cleavage of the Mo–O bond by HF in water for the MoO2(OH)-OMoO2OH cluster model of MoO3, pathway with the entering group first bound to the metal, at 1 M etchant with 2 more explicit waters by PBE0-D3(BJ)/SMD//B3LYP-D4 (remark: this method missed its lab check; the metal has fewer neighbors than in many solids, so may react far more easily than its film; the metal may hold too few waters; ωB97M-V's barriers on metals are below measured ones; forms with a further bridge, which can be much lower, were left out) -> Gibbs energy barrier at 25 °C (largest rise from the reactants or any minimum reached first) 45.9 kJ/mol, log10 of the Eyring rate per bond in s⁻¹ (25 °C, 1 mol/L of etchant) 4.7
the aqueous cleavage of the Si-C bond of Si(OH)2-CH2 in the ring Si(OH)2CH2(SiH2CH2)2 (a cluster model of SiC or SiCO) by HF, 3 further explicit waters, etchant at 1 mol/L, an alternative to the lowest path found, dissociative path by r2SCAN-D4/SMD//B3LYP-D4 (remark: this method missed its lab check) -> Gibbs energy barrier at 25 °C (largest rise from the reactants or any minimum reached first) 163.1 kJ/mol